DFT results

Ac2NiSnO6 (space group P21/c) by r²SCAN+U → effective mass of holes along c* 0.75 m_e, mh* (∥ a) 1.4 m_e, mh* along b 1.4 m_e
Cl6 In1 Li1 Zn1 (space group #163) by r²SCAN → occupied Cl 3p band center relative to the valence band maximum -1.39 eV
ordered Ba₀.₈Sr₀.₂SnO₃ (space group #123) by r²SCAN → Pugh's ratio B/G 1.57, longitudinal sound velocity 6.51 km s⁻¹, transverse elastic wave velocity vt 3.82 km s⁻¹, average acoustic velocity 4.24 km s⁻¹, Debye temperature TD 524 K, minimum lattice thermal conductivity 1.4 W m⁻¹ K⁻¹
C₄H₄BrKN₂O₃ (space group #14) by r²SCAN+rVV10 → elastic modulus c11 46.6 GPa, elastic modulus c12 14.9 GPa, elastic modulus c13 15.0 GPa, elastic modulus c22 24.2 GPa, elastic modulus c23 13.0 GPa, elastic modulus c33 39.7 GPa
Ir1 Mg1 Si1 Zn1 (space group #187), 193Ir Mössbauer spectroscopy by r²SCAN → mean isomer shift δ with respect to metallic iridium 0.69 mm/s
K2 Po5 (space group #12) by r²SCAN+rVV10 → ħω_p (intraband, unscreened) 1.92 eV, lowest unscreened intraband plasma energy over electric-field directions 0.73 eV, lowest plasmon excitation energy 12.06 eV, solar energy absorption of an opaque layer 52 %, T_vis of a 10 nm film 29 %, hyperbolic spectral bandwidth Δ(ħω) 0.40 eV
Ag2 Ca5 Si2 (space group #64) by r²SCAN → Ca 3d partial density of states at the Fermi level per eV per Ca atom 0.46, Ag 4d partial density of states at the Fermi level per eV per Ag atom 0.015, Si 3p partial density of states at the Fermi level per eV per Si atom 0.33
CaAuZn3 (space group Cmcm) by r²SCAN → Ca 3d partial density of states at the Fermi level per eV per Ca atom 0.60, Au 5d partial density of states at the Fermi level per eV per Au atom 0.061, Zn 3d partial density of states at the Fermi level per eV per Zn atom 0.007